crystal & symmetry & functional & result \\
\hline
rhombohedral SnSr$_4$O$_6$ & No. 167 & r²SCAN & electrons per atom (filled shells, Sn 5s) 0.7; band centre from the valence band top (filled shells, Sn 5s) -5.45 eV; electrons per atom (filled shells, Sn 5p) 0.9; band centre from the valence band top (filled shells, Sn 5p) -2.82 eV; electrons per atom (filled shells, O 2p) 5.3; band centre from the valence band top (filled shells, O 2p) -1.13 eV \\
Y2H4S & R-3m & r²SCAN & distance to the next valence band 1.97 eV \\
orthorhombic IrRhCrW & No. 47 & r²SCAN & electrons per atom (filled shells, Ir 5d) 7.9; band centre from the Fermi level (filled shells, Ir 5d) -3.71 eV \\
monoclinic NiB$_2$S$_4$O$_{16}$ & No. 15 & r2SCAN+U & electrons per atom (filled shells, O 2p) 4.8; band centre from the valence band top (filled shells, O 2p) -3.27 eV \\